Crystal, Symmetry, System, Method, Remark, ΔE_sub [eV]
monoclinic Ta2Nb2MoSe10, No. 8, "Bi_Se (site 8 of 10), 1 out of 30", rVV10, -, 1.71
CaIrO3-type MgGeO3, -, "Co_Ge, 1 out of 6", r2SCAN+rVV10, -, 2.39
monoclinic Sn2GeSi11, No. 8, "Pb_Sn (site 1 of 2), 1 out of 6", r²SCAN, -, 0.73
AgAlO2, Pna21, "In substituting for Ag, 1 in 8", r2SCAN+rVV10, doubtful: it includes the strain energy of another functional's geometry, -0.62
KCN6O2, P-1, "P substituting for C, 1 in 4", r²SCAN, -, 1.72
triclinic Ga4Al3As7, No. 1, "Zn_Ga (site 2 of 2), 1 out of 8", rev-vdW-DF2, doubtful: it includes the strain energy of another functional's geometry, 0.73
HfIrCu4, F-43m, "Au substituting for Ir, 1 in 4", GGA-PBEsol, -, -0.37
Si, Ia-3, "Ga substituting for Si, 1 in 64", WC, doubtful: it includes the strain energy of another functional's geometry, 0.31
orthorhombic TaPd2, No. 71, "Si_Pd, 1 out of 18", SevenNet-l3i5 (machine-learned potential), -, 0.05
rhombohedral Pd2Se3, No. 167, "Te_Se, 1 out of 24", r²SCAN, -, 0.10
CdAs2, I4122, "Bi substituting for As, 1 in 16", rVV10, doubtful: it includes the strain energy of another functional's geometry, 0.36
B8 AlAs, -, "Ga_Al, 1 out of 24", GGA-PBEsol, -, 0.63
LaPt4Ga6, P-6m2, "Cu substituting for Pt (8-fold site), 1 in 12", HSE, -, 1.62
orthorhombic ordered MgSn0.5Ge0.5N2, No. 31, "In_Sn, 1 out of 4", WC, doubtful: it includes the strain energy of another functional's geometry, 1.53
CrHfAs2, P-3m1, "Zr substituting for Hf, 1 in 8", GGA-PBEsol, -, -0.28
trigonal ordered Sn0.8Ge0.2S0.8Se1.2, No. 156, "Bi_Sn (site 2 of 4), 1 out of 12", HSE06+D3(BJ), doubtful: it includes the strain energy of another functional's geometry, 1.44
B2 CoFe, -, "Nb_Co, 1 out of 16", GGA-PBEsol, -, 0.62
triclinic Ca2Ru3O8, No. 1, "vanadium dopant on a ruthenium site (site 2 of 3), 1 out of 6", GGA-PBEsol, doubtful, -4.97
tetragonal Ag3SiTe4, No. 121, "I_Te, 1 out of 16", PET-OMat-S (machine-learned potential), -, -0.34
tetragonal Ba3In2O6, No. 139, "Zr_In, 1 out of 6", GGA-PBEsol, -, -5.17
cubic PdCuAl2, No. 225, "Ni_Pd, 1 out of 8", GGA-PBEsol, -, 0.48
V6FeIr, Pm-3, "Mn substituting for Fe, 1 in 4", DFT-LDA, doubtful: it includes the strain energy of another functional's geometry, 0.28
trigonal ordered In0.5Ga0.5P0.5Sb0.5, No. 156, "S_P, 1 out of 9", optB86b-vdW, doubtful: it includes the strain energy of another functional's geometry, -0.31
orthorhombic Mg2GaSbN4, No. 31, "Hg_Ga, 1 out of 4", GGA-PBEsol, -, 4.61
trigonal Pb3Sn3SSe5, No. 156, "Bi_Sn (site 2 of 3), 1 out of 12", r2SCAN+rVV10+SOC, doubtful, 0.65
orthorhombic FrRbMnF5, No. 47, "Ge_Mn, 1 out of 4", r2SCAN+rVV10, -, 1.53
γ-Nb5Si3, -, "Pb_Si, 1 out of 12", HSE, doubtful: it includes the strain energy of another functional's geometry, 2.82
rhombohedral Y4Zn3In, No. 166, "Pb_In, 1 out of 4", PET-OMAD-S (machine-learned potential), -, -0.05
monoclinic ordered Mg0.25Cd0.5Hg0.25S, No. 6, "Ag_Mg, 1 out of 4", GGA-PBEsol, -, 3.56
CoSe, -, "S_Se in a sheet, 1 out of 18", DFT-LDA, doubtful: it includes the strain energy of another functional's geometry, -0.84
luzonite (Cu3AsS4), -, "Ga_As, 1 out of 5", r²SCAN, -, -1.91
tetragonal ordered Ga0.25Al0.75As0.5Sb0.5, No. 115, "Si_Ga, 1 out of 4", HSE, -, 1.82